We ran r2SCAN-D4/SMD//B3LYP-D4 with 12 explicit outer waters on the solution-phase equilibrium C₉H₇NO + [Hf(OH)₂(H₂O)₆]²⁺ ⇌ [Hf(C₉H₆NO)(OH)(H₂O)₅]²⁺ + 2 H₂O (solvent: water) (ligand, in any protonation state: 8-hydroxyquinolinate) (remark: not checked against measurements, and ωB97M-V/SMD's mean absolute error on binding constants is 2.5 log units) and found that its log10 of the equilibrium constant at 25 °C is 9.7.

When N on O's site in rhombohedral LaAlO3 in R-3c is calculated with HSE06 (remark: a further charge may be stable; not checked against measurements), the highest stable charge is 3 e and the lowest stable charge is -1 e.

When an O atom (neighbours Zn at 2.01 Å (which has 4 O), In at 2.12 Å (5 O), In at 2.15 Å (5 O), Ga at 2.19 Å (4 O); 3.83 Å from the defect) at an O vacancy holding one H (charge -1; as H on metal; the missing O was bonded to 2 In and 1 Zn; nearest metals In at 1.8 Å, In at 1.9 Å, Zn at 2.2 Å, Ga at 2.8 Å and Ga at 3.0 Å) in amorphous InGaZnO4 is calculated with r2SCAN (remark: not checked against measurements; a learned potential made the glass; the structure isn't a minimum in HSE06; it may ionize in a larger cell; metals trap two of the electrons, and in HSE06 such forms are almost never as stable as charge +1; without the cell's charged background, about 0.2 eV higher per unit of positive charge; with the core hole its sign may differ), the initial-state O 1s binding-energy shift (relative to its element's mean in the defect-free film) is 0.01 eV and the initial-state O 1s binding-energy shift (relative to the same atom without the defect) is -0.44 eV.

We ran r2SCAN+rVV10 on rev-vdW-DF2 geometries on an ordered monolayer of the phosphonic acid C11H25O3P (R-PO(OH)2 → RPO3H* + ½ H2, R = undecyl) on bare (110) surface of RuAl (surface density 3.19 molecules per nm², 2 in each cell) (remark: not checked against measurements; r2SCAN+rVV10's magnetism here may be an artefact) and found that its reaction energy per molecule (from the uncoated surface and the gas, negative if favourable) is -2.89 eV and its work function of the uncoated surface is 4.81 eV.

We ran PBEsol ΔSCF on r2SCAN+rVV10 geometries on a C atom (in C2H5Zn; bonded to 2 H, C and Zn) of the adsorbed product of the step O-H* + ZnEt2 → O-ZnEt* + C2H6 on hydroxylated m-HfO₂(001) slab with 7.6 bridge-bonded OH per nm² of surface (areal coverage of 0.95 per square nanometer) (remark: not checked against measurements; the product may have lower forms) and found that its core-level C 1s binding-energy shift (relative to C bonded to 2 H, C and Zn in gaseous ZnEt2) is -1.06 eV.

We ran r2SCAN+rVV10 on an N atom (in C16H40N4Ta, which has no bond to the surface; bonded to H, 2 C and Ta; donating an H bond to O) of reacted Ta(NtBu)(NEt2)3 (turned into C16H40N4Ta (with H from the slab, with no bond to the surface)) on β-Si3N4(0001) with 6.0 OH and 6.0 NH per nm² (coverage 0.67 per nm²) (remark: the surface is metastable, as it has a lower form; other products may be lower) and found that its bond length N-H is 1.07 Å, its bond length N-C is 1.49 Å, its bond length N-Ta is 2.17 Å, its hydrogen-bond length from H to its acceptor (donated to O) is 1.55 Å and its height above the adsorbate-free surface's top heavy atom is 2.2 Å.

When nickel at the coincidence-lattice interface of iridium (111) with the oxygen-terminated (0001) face of α-quartz SiO₂ (areal solute density 1/0.83 nm⁻², commensurate 13:4 surface cells, θ = 13.9°, ε(SiO₂) = -0.4%, -0.4%) is calculated with r2SCAN (remark: not checked against measurements; an idealized interface, with no sites tried inside the SiO2; the partner has distorted; may depend strongly on the coverage; the fracture surfaces are metastable; the bare oxygen-rich face may have a lower form), the free-surface segregation energy from a substitutional site in bulk Ir (negative if bound) (solute on the Ir fracture surface) is -0.32 eV.

We ran HSE06 on substitutional lanthanum on the hafnium site in ordered Hf₀.₅Zr₀.₅O₂ in Pc (total spin moment of 1 μB in the 0 charge state and 0 μB in the -1 charge state) (remark: the same atoms are lower as another defect) and found that its transition level above valence band (0/-1) is 0.75 eV and its transition level below conduction band (0/-1) is 4.87 eV.

We ran rev-vdW-DF2 on the reaction Hf(NH2)Cp2Cl2* → HfCp2Cl2* + NH2* on Hf/N-terminated HfN(100) and found that its Hf-N distance in the transition state (breaking bond) is 3.23 Å, its magnitude of the transition state's imaginary frequency (rigid slab) is 56 cm-1, its net Bader charge on the adsorbate in the transition state is -1.23 e and its zero-point correction to the forward barrier is 0.09 eV.

We ran r2SCAN + transition-state theory with a kT/h prefactor on a near-interface Ga dangling bond backed by three N, SiO₂ on the polar faces of GaN (0.7 Å into the GaN from interface 1, the Ga face, (0001), of GaN against SiO2, total charge 0, reaction: among the atoms of Ga-H + H′2, a step that breaks Ga-O, Ga-H and H-H and forms Ga-H and H-H) (remark: one path at one site in one model; a more direct path may be much lower; not checked against measurements) and found that its log10 of the zero-point-corrected forward rate per second (at 125 °C) is 2.1 and its log10 of the zero-point-corrected forward rate per second (at 400 °C) is 6.7.

When the silylation channel of the gas-phase PtCl₂(CO)₂ + SiHCl₃ reaction leading to Pt(SiCl₃)Cl(CO)₂ + HCl is calculated with CCSD(T)//ωB97X-D3(BJ) (remark: not checked against measurements), the reaction enthalpy at 298 K is -35.0 kJ/mol.

When the gas-phase formation of SiH₃OCH₂CH₃ and HN(CH₃)₂ from SiH₃N(CH₃)₂ and CH₃CH₂OH by protonolysis is calculated with ωB97M-V//ωB97X-D3(BJ), the reaction enthalpy at 298 K is -41.7 kJ/mol, the Gibbs energy of reaction at 100 °C and 1 bar is -40.8 kJ/mol, the Gibbs energy of reaction at 200 °C and 1 bar is -40.1 kJ/mol, the Gibbs energy of reaction at 300 °C and 1 bar is -39.2 kJ/mol and the Gibbs energy of reaction at 400 °C and 1 bar is -38.3 kJ/mol.